Simulation summary

Task: estimate the DFT (r2SCAN) result for hexagonal HfMo2N3 (space group P63/mmc, #194) (remark: doubtful: it includes the strain energy of another functional's geometry).
Answer: ΔEf -0.83 eV per atom

Task: estimate the DFT-PBEsol result for orthorhombic TiNbCo4Al2 (space group Pmm2, #25).
Answer: ΔEf -0.29 eV per atom

Q: What does PET-OMat-S (machine-learned potential) give for tetragonal NaLaW2Se8 (space group I-4, #82)?
A: The ΔEf is -0.62 eV per atom.

Q: What does DFT (LDA) give for monoclinic TaSbV2O10 (space group Pm, #6)?
A: The ΔEf is -2.44 eV per atom.